First-principles data

- surface reaction HCOOH(ads) → CHOH(ads) + O(ads) on Cp-covered Ru(10-15) (1.8 Cp nm⁻²), 1.69 nm² cell: harmonic transition-state theory on optB88-vdW//rev-vdW-DF2 (remark: the same calculation in rev-vdW-DF2 missed its lab check on clean surfaces' barriers) log10 k_fwd (s⁻¹) at 200 °C 4.6, log10 k_fwd (s⁻¹) at 300 °C 6.0, log10 k_fwd (s⁻¹) at 400 °C 7.0, 300 °C reverse rate constant per site at unit coverages, log10(k/s⁻¹) -2.0
- splitting of surface-bound HI into hydrogen and iodine adatoms on the (110) face of molybdenum already carrying 1.7 C6H6 per square nanometer, 1.75 nm² cell: harmonic transition-state theory on optB88-vdW//rev-vdW-DF2 (remark: the same calculation in rev-vdW-DF2 missed its lab check on clean surfaces' barriers) log10 k_fwd (s⁻¹) at 200 °C 12.8, log10 k_fwd (s⁻¹) at 300 °C 12.8, log10 k_fwd (s⁻¹) at 400 °C 12.8, 300 °C reverse rate constant per site at unit coverages, log10(k/s⁻¹) -8.3